Within optB88-vdW//r2SCAN+rVV10, the reaction Hf(NO3)4 → HfN4O12* (with its ring open) at a full inhibitor layer of acetylacetone (enol) (bound by Hacac → C5H7O2* + ½ H2; 2.7 per nm²) on bare Cu(111) slab (1.48 nm² cell) (remark: not checked against measurements; the inhibitors move aside, over an unknown barrier) is found to have an apparent activation energy relative to the separated reactants of -1.53 eV, an activation barrier from the adsorbed state of 0.08 eV and a ΔEr for forming the adsorbed products from the non-interacting reactants of -2.96 eV. Within r2SCAN with a full core hole, an O atom (of a hydroxyl; neighbours Ga at 1.88 Å (which has 4 O), Zn at 1.97 Å (4 O), Zn at 2.39 Å (5 O); H at 0.981 Å; 0.98 Å from the defect) at interstitial H (charge +1; as a hydroxyl; nearest metals Ga at 2.3 Å, Zn at 2.4 Å, Zn at 2.7 Å, Zn at 2.7 Å and Ga at 3.2 Å) in amorphous multicomponent oxide with In, Ga and Zn cations in a mole ratio of 1:3:2 (1 eV broadening, energy scale calibrated to ZnO's measured peak) (remark: such values missed their lab check; a learned potential made the glass) is found to have an O K-edge absorption threshold (taken at a cross-section of 0.25 Mb) of 534.36 eV, a centre of gravity of the oxygen K-edge X-ray absorption spectrum over 528–548 eV of 539.50 eV, an O K-edge XAS peak position (1st of 2 peaks) of 537.4 eV and an energy of the 2nd of 2 maxima in the oxygen K-edge X-ray absorption spectrum of 543.7 eV. the hydrolytic scission of the Si–N linkage of Si(NHSiH3)(OSiH3)(OH)-NHSiH3, a molecular model of silicon oxynitride, facilitated by H3PO4 in aqueous medium (3 further explicit waters, etchant at 1 mol/L, associative path) was studied in ωB97M-V/SMD//B3LYP-D4 (remark: this method missed its lab check; in ωB97M-V/SMD it lies below a neighboring minimum, so is no barrier from that side), where its relative free energy of the second transition structure (H transfer) at 25 °C, with the sum of the isolated reactants set to zero equals 33.6 kJ mol⁻¹. Within rev-vdW-DF2 on r2SCAN+rVV10 geometries, the reaction Si-O + H2 → Si-H + H-O of one molecule with one Si-O bond in non-crystalline silicon oxycarbide containing 9 atom % C but no H (simulation cell Si42C10O64) (at one 1.61 Å bond picked as typical, with the attacked Si bonded to 4 O, and the leaving O to 2 Si at an angle of 121° to the bond) (remark: barely checked against measurements; the glass is a bond-switching model; probably about 0.2 eV too low, to judge by coupled cluster on molecules; the attacked bond doesn't fully break) is found to have a transition-state energy relative to the gas-phase molecule and pristine glass of 2.21 eV and a reaction barrier measured from the molecule's most stable state beside the bond of 2.36 eV. Within r2SCAN+rVV10 + spin-orbit coupling, W on Si's site in free-standing monolayer WSi2N4 (remark: an unsure charge correction; such values missed their lab check) is found to have a double acceptor level (2−/1−) above Ev of 2.81 eV, a double acceptor level (2−/1−) below Ec of -0.58 eV and an ε(-1/-2) − E_vac of -2.41 eV. Within harmonic transition-state theory on optB88-vdW//rev-vdW-DF2, the reaction Ti(CH3NCH2)(N(CH3)2)* → Ti(N(CH3)2)* + CH3NCH2* on Si-terminated TiSi(210) (axes b < c < a) (remark: the same calculation in rev-vdW-DF2 missed its lab check on barriers; the saddle has no imaginary mode on a rigid slab) is found to have a log10 of the rate constant of the forward reaction in s⁻¹ at 200 °C of -1.2, a log10 of the rate constant of the forward reaction in s⁻¹ at 300 °C of 1.3, a log10 of the rate constant of the forward reaction in s⁻¹ at 400 °C of 3.1 and a 300 °C reverse rate constant per site at unit coverages, log10(k/s⁻¹) of 10.9. A surface Si atom (bonded to 3 C, and to O of the adsorbate; level with the adsorbate-free surface's top heavy atom; one of 2 alike) beside reacted O2 (split into 2 × OH (with H from the slab, on Si)) on 4H-SiC(0001), with one H on each top Si atom (coverage 1.02 per nm²) was studied in PBEsol ΔSCF on r2SCAN+rVV10 geometries (remark: other products may be lower), where its Si 2p3/2 core-electron binding energy (CEBE) from the adsorbate-free substrate's vacuum level on a scale anchored to one measured line equals 105.85 eV and its Si 2p3/2 relative binding energy (substrate line set to zero) equals 0.27 eV. Within ωB97M-V//ωB97X-D3(BJ), the gas-phase dissociation MnCl(CO)3 → Mn(CO)3 + Cl (remark: not checked against measurements) is found to have a bond dissociation energy (BDE) at 0 K of 4.20 eV. the dissociation of adsorbed HCl into adsorbed Cl and H on Rh(111) with 7.9 preadsorbed CO per nm² (1.01 nm² cell) was studied in RPBE//rev-vdW-DF2 (remark: not checked against measurements), where its ΔE_rxn (species adsorbed separately) equals -0.72 eV. Within PBE0-D3(BJ)/SMD//B3LYP-D4 with no outer waters, [Mn(H2O)6]²⁺(aq) + NH2OH(aq) ⇌ [Mn(NH2OH)(H2O)5]²⁺(aq) + H2O (ligand, in any protonation state: hydroxylamine) (remark: the same calculation in ωB97M-V/SMD missed its lab check; the method's mean absolute error on like measurements is 8.8 log units) is found to have a log₁₀ K_bind (25 °C) of 1.1. Within r2SCAN+rVV10, the etch step HCl(g) → Cl (on 3 In) + H (on 1 O) (HCl splitting its H-Cl bond, starting over In and O) on fluorinated bixbyite In2O3(111) slab with a bridging F surface density of 3.4 nm⁻² (1.78 nm² cell) (remark: not checked against measurements; no saddle was found; the barrier from the intact adsorbed state is unknown) is found to have an activation energy relative to the start of the reaction path of 0.00 eV. tetragonal (P42/nmc) HfO2 with Sn on 18.8% of the cation sites (stress-free, one quasi-random Hf26Sn6O64 cell) was studied in HSE06 on r2SCAN+rVV10 geometries (remark: not checked against measurements; the tetragonal cell is distorted, and is tetragonal only on average), where its highest occupied level relative to that of the polar Pca2_1 phase, aligned at the anions equals -0.08 eV and its conduction band minimum relative to that of the polar Pca21 phase (aligned at the anions) equals 0.08 eV. Within ωB97M-V/C-PCM//B3LYP-D4 with no outer waters and a literature proton hydration energy, the dissociation equilibrium [Pb(C2H3N3)(H2O)5]²⁺ ⇄ H⁺ + [Pb(C2H2N3)(H2O)3]⁺ + 2 H2O in aqueous medium (ligand, in any protonation state: 1,2,4-triazole) (remark: the same calculation in ωB97M-V/SMD missed its lab check) is found to have a pK_a at 25 °C of 4.9. Within PBEsol, Ruddlesden-Popper Sr5Ti4O13 ((001) film clamped to the lattice of SrRuO3, space group Cc, the ideal Ruddlesden-Popper cell's axes a ≤ b) (remark: not checked against measurements; its symmetry isn't settled) is found to have a lattice constant a of 3.900 Å, a b-axis length of 3.900 Å, a lattice constant c of 35.733 Å, a cell volume per formula unit of 271.76 Å^3 and an average M–X–M angle between connected octahedra of 174.8 °. the gas-phase ion-pair formation e⁻ + MnMe(CO)3 → MnMe(CO)2⁻ + CO⁺ + e⁻ was studied in r2SCAN-D4//ωB97X-D3(BJ) (remark: not checked against measurements; the double hybrid and the other functionals disagree; a ground state's spin is unsure), where its thermodynamic threshold (T = 0 K) equals 13.89 eV. the aqueous conversion of [Fe(NO3)3(H2O)2] (pentagonal bipyramidal, sextet, ligand bound by 5 O) to [Fe(NO3)3(H2O)3] (pentagonal bipyramidal, sextet, ligand bound by 4 O) (balanced by liquid water; ligand, in any protonation state: nitrate) was studied in r2SCAN-D4/SMD//B3LYP-D4 with no outer waters (remark: not checked against measurements), where its standard Gibbs energy change (ΔG°, 25 °C) equals 15.9 kJ mol⁻¹. Al(CH3CH(CH2)CH3)2(ads) on IrAl(110) terminated by a mixed Al/Ir layer was studied in RPBE//rev-vdW-DF2 (remark: the same calculation in rev-vdW-DF2 missed its lab check), where its energy of formation from Al(s), CH4(g) and H2(g) equals 5.64 eV. Within PBEsol on rescaled r2SCAN geometries, the bound vacancy–nitrogen pair in Pt (platinum) in Fm-3m, no. 225 (N next to 4 Pt, including the vacancy's formation, N taken from NH3 with release of H2) (remark: not checked against measurements; run without spin, though r2SCAN would give the crystal moments; a site further from the vacancy may bind it more) is found to have a solution energy E_sol excluding zero-point energy of 3.94 eV and a heat of solution with the ZPE correction calculated in r2SCAN of 3.55 eV. wurtzite GaN with substitutional Ca on 12.5% of cations, charge-compensated by N vacancies on 4.17% of the N sublattice (stress-free, one quasi-random Ga42Ca6N46 cell) was studied in LDA (remark: not checked against measurements), where its a equals 3.223 Å and its c equals 5.167 Å. The reaction Si-CH3 + HCl → Si-Cl + CH4 of one molecule with one Si-CH3 bond in carbon-doped oxide (SiCOH) with one CH3 per Si (amorphous Si22C22O33H66 model) (at one 1.84 Å bond picked for a low transition state, with the attacked Si bonded to 3 O and 1 C, and the leaving C to 3 H and 1 Si at angles of 111°, 111° and 112° to the bond, before the molecule comes) was studied in r2SCAN+rVV10 (remark: the glass is a bond-switching model), where its attacked-Si Bader charge equals 3.14 e and its Bader charge on the leaving C atom equals -0.73 e. one Ti adatom on free-standing graphene with a V2(H)4 divacancy, i.e. one H bonded to each of the 4 rim atoms (where it lands, in a periodic sheet of 74 atoms) was studied in r2SCAN+rVV10, where its φ on the metal-atom side equals 3.94 eV. Within HSE06 on r2SCAN geometries, an O atom (bonded to 2 In and 1 Ga at 1.82 to 2.15 Å) in amorphous multicomponent oxide with In, Ga and Zn cations in a mole ratio of 3:1:1 (defect-free, quenched sample 3) (remark: such values missed their lab check; a learned potential made the glass) is found to have a C_Q (e²qQ/h) of ¹⁷O of 6.20 MHz. Within LDA, undoped tetragonal HfO2 (P42/nmc) with charge-uncompensated vacancies on 3.12% of O sites (clamped to the polar phase's (111) plane at -2% biaxial strain, in its own lowest orientation, Hf32O62 cell) (remark: the same calculation in r2SCAN+rVV10 missed its lab check; the tetragonal cell is distorted, and is tetragonal only on average) is found to have a mean static k value at fixed strain of 22.3, an out-of-plane static dielectric constant (constant strain, fourfold axis ~55° from the surface normal) of 19.2, an ε_min^S (static, smallest principal value) of 16.6, an intermediate principal static dielectric constant at constant strain of 21.8 and a largest eigenvalue of the static dielectric tensor at fixed strain of 28.6. the reaction Ti(C2H5)CpCl2* + H* → TiCpCl2* + C2H6* on Al-terminated γ-TiAl(110) was studied in harmonic transition-state theory on r2SCAN+rVV10//rev-vdW-DF2 (remark: the same calculation in rev-vdW-DF2 missed its lab check on barriers; the energy of spin polarization is rev-vdW-DF2's; the barrier may be far too high, as the path may not begin at the reactant's lowest pose; the slab's lower magnetic state isn't used), where its 300 °C reverse rate constant per site at unit coverages, log10(k/s⁻¹) equals -7.6.